Calculations on the reaction Mo((CH3)3CN)2(N(CH3)2)* → Mo((CH3)3CN)(N(CH3)2)* + (CH3)3CN* on Si-terminated Mo5Si3(110) with rev-vdW-DF2 (remark: this method puts whole depositions too far uphill; a ligand is bound by another atom than usual) yield a reaction energy at infinite separation of the adsorbed species of -1.60 eV.
With r2SCAN+rVV10, we obtain for a 2D Al$_{2}$Te$_{3}$ monolayer of the α-In$_{2}$Se$_{3}$ structure type (polar initial geometry, 4-coordinated metal lower and 6-coordinated metal upper, then relaxed) a lattice parameter of 4.086 angstrom.
Calculations on a self-supporting (101)-cut sheet of tetragonal anatase (I41/amd) TiO$_{2}$ made up of 6 layers of cations (2×1 lateral cell (39 Å²), no adsorbates, 1 substitutional Ge at Ti sites, dopants in cation layer 1 from the surface) with r2SCAN+rVV10 (remark: not checked against measurements; the k-mesh can miss a band edge) yield an ionisation potential of the dopant-side surface of 7.81 eV, an ionisation energy of the far face of 7.71 eV, an electron affinity (EA) at the face closest to the dopants of 5.18 eV, an EA (far face) of 5.08 eV and a calculated band gap E$_{g}$ (counting any surface states) of 2.63 eV.
With r2SCAN on r2SCAN+rVV10 geometries, we obtain for a surface O atom (bonded to 2 Ta, and to Ti of the adsorbate; 2.6 Å below the adsorbate-free surface's top heavy atom) beside the adsorbed product of the step O-Ti(OiPr)3* + H2O → O-Ti(OH)(OiPr)2* + iPrOH (earlier: Ti(OiPr)4 binds at O-H and loses OiPr as iPrOH) on a-Ta$_{2}$O$_{5}$ with OH coverage of 4.7 nm⁻² (adsorbate coverage of 0.79 per nm²) (remark: one small patch, and a learned potential made the glass; the surface is metastable, as it has a lower form; the product may have lower forms) a Bader atomic charge q(O) in the electronic ground state of -1.18 e and an atoms-in-molecules (AIM) charge on O with the core vacancy present and its charge counted of -0.73 e.
Calculations on interstitial W in stibnite Sb2S3 (Pnma) with DD-RSH-CAM (remark: a lower state may be missing; spin-orbit coupling matters here, and is left out; less sure for a partly filled d or f shell; an unsure finite-size correction; this method missed its lab check) yield a transition level (+6/+5) above E$_{v}$ of 0.56 eV and a transition level (+6/+5) below E$_{c}$ of 1.25 eV.
With DFT (LDA), we obtain for wurtzite AlN with 12.5% Li and 25% Si on the cation sublattice (fully relaxed, one Al$_{30}$Si$_{12}$Li$_{6}$N$_{48}$ SQS, uniform switching through the layered hexagonal (P6_3/mmc) structure) (remark: not checked against measurements) a ferroelectric switching barrier of 185.7 meV per formula unit, a relative energy of the reversed state (initial state = 0, dopants not redistributed) of -0.6 meV per formula unit and a spontaneous polarisation along c, taken as half the switched charge of 140.6 μC/cm2.
Calculations on the band of the bend of CH bonded to two C and Ru (mixed with the bend of CH bonded to two C and Ir; the 3rd highest in wavenumber of 6 such; 3 modes per cell) at the reacting site after the step RuCp2 → Ru(C5H5)* + C5H5* on Ir(111), with a quarter layer of O in fcc hollows (2×2) (1.0 nm² cell) with DFT-PBEsol (remark: such values missed their lab check in r2SCAN+rVV10; the product may have lower forms) yield an intensity-weighted harmonic frequency ΣI_iω_i/ΣI_i of 1026 cm^-1.
Calculations on RhCl(CO)* → RhCl* + CO* on MnP-type RhSi(011) (axes b < a < c), Si termination, 15.2 Si per nm² precoverage (supercell area of 1.58 nm²) with rev-vdW-DF2 (remark: the barrier may be too high, as the path starts above the reactants' lowest state) yield a Rh–C distance in the transition state, breaking bond of 2.60 angstrom, a ν‡ (magnitude of the imaginary frequency, fixed slab) of 84 cm^-1, a net charge on the adsorbate at the saddle point (Bader partitioning) of -1.68 e and a zero-point energy correction to the forward activation energy of -0.04 eV.